Calculations on O2TeY2 in No. 139 (wavelength: 589) with hybrid DFT (HSE06) yield a 589 nm refractive index calculated with the HSE06 hybrid functional of 2.61 and a birefringence at 589 nm from the HSE06 band structure of 0.359.